First-principles data

formula & symmetry & system & method & remark & result \\
\hline
bixbyite In2O3 & Ia-3 & Re on In's site, on the In site with 6 O neighbours at a mean 2.18 Å, net spin 2 μB at charge +2 and 3 μB at charge +1, in a metastable form at charge +2 & r2SCAN meta-GGA & from an extrapolated curve; such values missed their lab check & relaxation energy (charge +1, from the geometry of charge +2) 0.78 eV; Huang Rhys factor (charge +1, from the geometry of charge +2) 16 \\
monoclinic HfO2 & - & F–Ba complex (F_{O}–Ba_{Hf}), at the O site with 3 Hf neighbors (average distance 2.08 Å), spin moment 1 μB in the +2 charge state and 0 μB in the +1 charge state & r2SCAN meta-GGA & one charge would lose its carrier to a band; from an extrapolated curve; such values missed their lab check & relaxation energy (charge +2, from the geometry of charge +1) 0.97 eV; Huang Rhys factor (charge +2, from the geometry of charge +1) 37 \\
C-type Y2O3 & - & Sn incorporated on the Y sublattice (Sn_{Y}), at the Y site with 6 O neighbors (average distance 2.28 Å), spin moment 0 μB in the -1 charge state and 1 μB in the -2 charge state & r2SCAN meta-GGA & one charge is never the lowest (negative U); such values missed their lab check & relaxation energy (charge -1, from the geometry of charge -2) 1.37 eV; Huang Rhys factor (charge -1, from the geometry of charge -2) 50; effective phonon energy (charge -1, along the -1/-2 configuration coordinate) 23 meV; effective phonon energy (charge -2, along the -1/-2 configuration coordinate) 18 meV \\
alpha-quartz SiO2 & - & vacancy–Mg complex (V_{O}–Mg_{Si}), M_tot = 0 μ_B at q = 0, M_tot = 1 μ_B at q = -1, metastable state at q = 0 & HISS & it has rearranged away from the named sites; such values missed their lab check & relaxation energy (charge 0, from the geometry of charge -1) 2.57 eV; relaxation energy (charge -1, from the geometry of charge 0) 3.13 eV \\
rutile TiO2 & P42/mnm & Ru incorporated on the Ti sublattice (Ru_{Ti}), total magnetic moment 1 μB for q = -1 and 0 μB for q = -2 & DD-r²SCAN & depends on the cell's size; such values missed their lab check & relaxation energy (charge -1, from the geometry of charge -2) 0.52 eV; Huang Rhys factor (charge -1, from the geometry of charge -2) 10; effective phonon energy (charge -1, along the -1/-2 configuration coordinate) 35 meV; relaxation energy (charge -2, from the geometry of charge -1) 0.49 eV; Huang Rhys factor (charge -2, from the geometry of charge -1) 9.6; effective phonon energy (charge -2, along the -1/-2 configuration coordinate) 33 meV \\
monoclinic ZrO2 & P21/c & Se incorporated on the O sublattice (Se_{O}), at the O site with 3 Zr neighbors (average distance 2.09 Å), spin moment 1 μB in the +3 charge state and 0 μB in the +2 charge state & HSE06 hybrid DFT & it has rearranged away from the named sites; one charge is never the lowest (negative U); such values missed their lab check & relaxation energy (charge +3, from the geometry of charge +2) 0.95 eV; Huang Rhys factor (charge +3, from the geometry of charge +2) 24; effective phonon energy (charge +3, along the +3/+2 configuration coordinate) 33 meV; relaxation energy (charge +2, from the geometry of charge +3) 1.03 eV; Huang Rhys factor (charge +2, from the geometry of charge +3) 27; effective phonon energy (charge +2, along the +3/+2 configuration coordinate) 32 meV \\
corundum (Al2O3) & - & interstitial Fe atom (Fe_{i}), total magnetic moment 1 μB for q = +3 and 0 μB for q = +2 & HISS & the spin is unsure; such values missed their lab check & relaxation energy (charge +3, from the geometry of charge +2) 1.23 eV; Huang Rhys factor (charge +3, from the geometry of charge +2) 14; effective phonon energy (charge +3, along the +3/+2 configuration coordinate) 79 meV; relaxation energy (charge +2, from the geometry of charge +3) 1.25 eV; Huang Rhys factor (charge +2, from the geometry of charge +3) 14; effective phonon energy (charge +2, along the +3/+2 configuration coordinate) 79 meV \\
h-BN & - & B-on-N antisite defect (B_{N}), total magnetic moment 1 μB for q = -1 and 0 μB for q = -2 & HSE06 hybrid DFT & such values missed their lab check & relaxation energy (charge -1, from the geometry of charge -2) 1.18 eV; relaxation energy (charge -2, from the geometry of charge -1) 0.90 eV \\
4H-SiC & - & Si–Mg complex (Si_{C}–Mg_{Si}), Si at the h site, C at the k site, total moment 1 μB for q = +1 and 0 μB for q = 0, metastable geometry for q = 0 & DD-r²SCAN & it has rearranged away from the named sites; one charge is never the lowest (negative U); such values missed their lab check & relaxation energy (charge +1, from the geometry of charge 0) 0.50 eV; Huang Rhys factor (charge +1, from the geometry of charge 0) 19; effective phonon energy (charge +1, along the +1/0 configuration coordinate) 23 meV; relaxation energy (charge 0, from the geometry of charge +1) 0.76 eV; Huang Rhys factor (charge 0, from the geometry of charge +1) 29; effective phonon energy (charge 0, along the +1/0 configuration coordinate) 24 meV \\
cubic diamond (C) & - & Pt substitutional (Pt_{C}), M_tot = 0 μ_B at q = 0, M_tot = 1 μ_B at q = -1, metastable state at q = -1 & HSE06 hybrid DFT & the spin is unsure; such values missed their lab check & relaxation energy (charge 0, from the geometry of charge -1) 0.16 eV; Huang Rhys factor (charge 0, from the geometry of charge -1) 4.1; effective phonon energy (charge 0, along the 0/-1 configuration coordinate) 39 meV; relaxation energy (charge -1, from the geometry of charge 0) 0.14 eV; Huang Rhys factor (charge -1, from the geometry of charge 0) 3.9; effective phonon energy (charge -1, along the 0/-1 configuration coordinate) 37 meV \\
zinc-blende SiGe & - & O–H complex (O_{i}–H_{i}), atomically ordered alloy, net magnetization 0 μB/cell (q = +1), 1 μB/cell (q = 0), metastable structure at q = 0 & HISS & one charge is never the lowest (negative U); one charge would lose its carrier to a band; depends on the cell's size; such values missed their lab check & relaxation energy (charge +1, from the geometry of charge 0) 0.02 eV; Huang Rhys factor (charge +1, from the geometry of charge 0) 1.0; effective phonon energy (charge +1, along the +1/0 configuration coordinate) 19 meV; relaxation energy (charge 0, from the geometry of charge +1) 0.01 eV; Huang Rhys factor (charge 0, from the geometry of charge +1) 0.88; effective phonon energy (charge 0, along the +1/0 configuration coordinate) 15 meV \\
diamond cubic Si & Fd-3m & Zn–Sn complex (Zn_{Si}–Sn_{Si}), total magnetic moment 0 μB for q = 0 and 1 μB for q = -1 & r2SCAN meta-GGA & such values missed their lab check & relaxation energy (charge 0, from the geometry of charge -1) 0.06 eV; Huang Rhys factor (charge 0, from the geometry of charge -1) 2.7; effective phonon energy (charge 0, along the 0/-1 configuration coordinate) 23 meV; relaxation energy (charge -1, from the geometry of charge 0) 0.07 eV; Huang Rhys factor (charge -1, from the geometry of charge 0) 3.0; effective phonon energy (charge -1, along the 0/-1 configuration coordinate) 25 meV \\
zinc-blende CdTe & F-43m & Pb incorporated on the Cd sublattice (Pb_{Cd}), total magnetic moment 1 μB for q = +1 and 0 μB for q = 0 & r2SCAN meta-GGA & such values missed their lab check & relaxation energy (charge +1, from the geometry of charge 0) 0.17 eV; Huang Rhys factor (charge +1, from the geometry of charge 0) 14; effective phonon energy (charge +1, along the +1/0 configuration coordinate) 11 meV; relaxation energy (charge 0, from the geometry of charge +1) 0.19 eV; Huang Rhys factor (charge 0, from the geometry of charge +1) 15; effective phonon energy (charge 0, along the +1/0 configuration coordinate) 12 meV \\
InGaZnO4 & P2/m & Mg on Zn's site next to a vacancy of Zn, with its cations ordered, net spin 1 μB at charge +1 and 0 μB at charge 0 & DD-r²SCAN & one charge is never the lowest (negative U); such values missed their lab check & relaxation energy (charge +1, from the geometry of charge 0) 1.44 eV; Huang Rhys factor (charge +1, from the geometry of charge 0) 41; effective phonon energy (charge +1, along the +1/0 configuration coordinate) 32 meV; relaxation energy (charge 0, from the geometry of charge +1) 1.66 eV; Huang Rhys factor (charge 0, from the geometry of charge +1) 45; effective phonon energy (charge 0, along the +1/0 configuration coordinate) 34 meV \\
diamond-cubic Ge & Fd-3m & vacancy of Ge next to a vacancy of Ge, net spin 2 μB at charge -2 and 1 μB at charge -3 & DD-r²SCAN & the spin is unsure; a lower electronic state was found; less sure for a partly filled level; such values missed their lab check & relaxation energy (charge -2, from the geometry of charge -3) 0.04 eV; Huang Rhys factor (charge -2, from the geometry of charge -3) 4.0; effective phonon energy (charge -2, along the -2/-3 configuration coordinate) 10 meV; relaxation energy (charge -3, from the geometry of charge -2) 0.04 eV; Huang Rhys factor (charge -3, from the geometry of charge -2) 5.1; effective phonon energy (charge -3, along the -2/-3 configuration coordinate) 9 meV \\
HfZrO4 & Pc & H–Ta complex (H_{i}–Ta_{Hf}), total magnetic moment 0 μB for q = -2 and 1 μB for q = -3 & HSE06 hybrid DFT & such values missed their lab check & relaxation energy (charge -2, from the geometry of charge -3) 0.79 eV; Huang Rhys factor (charge -2, from the geometry of charge -3) 20; effective phonon energy (charge -2, along the -2/-3 configuration coordinate) 30 meV; relaxation energy (charge -3, from the geometry of charge -2) 0.71 eV; Huang Rhys factor (charge -3, from the geometry of charge -2) 18; effective phonon energy (charge -3, along the -2/-3 configuration coordinate) 29 meV \\